Computed values

F-covered Ir(111) (3.9 F atoms per nm² on the terrace), etch step *IrF4 + *F → IrF5(g) (the Ir is an adatom, and takes F from the terrace), 1.02 nm² cell
functional: transition-state theory on RPBE//r2SCAN+rVV10
remark: not checked against measurements; the products lie above the transition state
log10(k/s⁻¹) for barrier crossing at 25 °C: 2.7
log10(k/s⁻¹) for barrier crossing at 250 °C: 7.2
log10(k/s⁻¹) for barrier crossing at 600 °C: 9.6

bcc Fe (Im-3m), vacancy of Fe, in the lowest form on its migration path
functional: DFT-PBEsol
remark: the same calculation in RPBE missed its lab check
Ω_rel: -4.3 Å³

In-Ga-Zn oxide (amorphous, 4:2:3 metal atomic ratio), Zn atom (bonded to 4 O; 3.95 Å from the defect) at an O vacancy holding two H (charge 0; as two H on metals; the missing O was bonded to 2 In and 2 Ga; nearest metals Ga at 1.7 Å, Ga at 2.2 Å, In at 2.4 Å, In at 2.4 Å and Zn at 3.6 Å)
functional: LAK on r2SCAN geometries
remark: such values missed their lab check; a learned potential made the glass
QCC C_Q for Zn-67: 26.3 MHz

4H-SiC, Fe interstitial, net spin 2 μB at charge 0 and 1 μB at charge -1
functional: DD-r2SCAN
remark: such values missed their lab check
luminescence band width at 0 K for capture of a hole by the defect with charge -1: 0.35 eV

gas-phase reaction TiCl3(OEt) → TiCl3 + OEt
functional: r2SCAN-D4//PBE0-D3(BJ)
remark: not checked against measurements
bond dissociation energy at 298 K (as an enthalpy): 403.5 kJ mol⁻¹

AlN(101̄0) slab with a single H adsorbed on every top-layer N and a single NH₂ on every top-layer Al, band of the N-C stretch of CH3 bonded to N (mixed with the N-C stretch of CH2 bonded to C and N; skeletal bend at Hf bonded to five N; the highest in wavenumber of 3 such; one mode per cell) at the reacting site after the step N-H* + Hf(NEtMe)4 → N-Hf(NEtMe)3* + HNEtMe, 0.9 nm² cell
functional: r2SCAN+rVV10
remark: noisy force constants; the product may have lower forms
Cartesian IFC between the bonded atoms in the bond direction: 19.6 eV/Å²
contribution of the assigned motion to the band: 31 %

Zr₂Si (No. 140), (110) top surface, current in that plane and perpendicular to [001], single crystal with fully diffuse surfaces
functional: r2SCAN + a Boltzmann size-effect model
remark: not checked against measurements; its bulk resistivity comes from a calculation that missed its lab check
ρ(295 K) of a square wire, w = h = 5 nm: 87.3 micro-ohm cm
ρ(295 K) of a square wire, w = h = 10 nm: 59.4 micro-ohm cm
ρ(295 K) of a square wire, w = h = 20 nm: 45.0 micro-ohm cm

single Au atom on Se-deficient freestanding monolayer 1H-MoSe₂, one Se atom removed from the top surface, at the transition state for passing through
functional: r2SCAN+rVV10
vertical displacement from the sheet midplane, upward positive: -1.61 Å
Bader effective charge of Au, positive for electron loss: -0.29 e
Hirshfeld magnetic moment of Au: 0.04 μB
total magnetic moment: 1 μB
minimum Au–Se separation: 2.33 Å
minimum Au–Mo separation: 2.53 Å

amorphous HfO₂ with 6.7×10¹⁴ OH/cm², reaction Hf(NMe2)4 → HfC8H24N4(H)* (in which the surface's O-H bond parts, with what it took from the surface in brackets; Hf(NMe2)4 = tetrakis(dimethylamido)hafnium) at a full inhibitor layer of trimethoxy(phenyl)silane (bound by SiPh(OMe)3 + H* → SiC8H11O2* + CH4O; 2.5 per nm²), less one molecule per cell,, 1.19 nm² cell, gas at 10 Pa
functional: transition-state theory on rev-vdW-DF2//r2SCAN+rVV10
remark: not checked against measurements; a product has no bond to the surface, and might desorb; one patch of a glass that a learned potential made; the product can fall back, so it assumes a further step that takes 1 s; the reference layer relaxed to a lower form; with estimated vibrations
common logarithm of the net per-site reaction rate in s⁻¹ at 150 °C, competition from other reactions ignored: -18.7
common logarithm of the net per-site reaction rate in s⁻¹ at 250 °C, competition from other reactions ignored: -19.1
common logarithm of the net per-site reaction rate in s⁻¹ at 350 °C, competition from other reactions ignored: -19.4

gas-phase ion-pair formation e⁻ + TiCl3(OMe) → TiCl3⁻ + OCH3⁺ (rearranged) + e⁻
functional: B2GP-PLYP-D3(BJ)//ωB97X-D3(BJ)
remark: not checked against measurements
thermochemical onset at 0 K: 9.46 eV

amorphous TiO₂ with 4.1×10¹⁴ OH/cm², reaction MoF6 → MoF5* + F*, 1.46 nm² cell
functional: r2SCAN+rVV10
remark: this method missed its lab check on barriers; a lower path may exist; one patch of a glass that a learned potential made
activation barrier relative to the adsorbed state: 0.56 eV
ΔE‡ relative to the separated reactants: -0.49 eV

amorphous SiO₂ with 4.1×10¹⁴ OH/cm², MoO2Cl2 adsorbed on a full inhibitor layer of ethanol (bound by EtOH + OH* → C2H5O* + H2O; 3.4 per nm²), 1.45 nm² cell
functional: rev-vdW-DF2//r2SCAN+rVV10
remark: not checked against measurements; one patch of a glass that a learned potential made; the slab has a lower form
adsorption energy for molecular (undissociated) adsorption, negative if favourable: -0.46 eV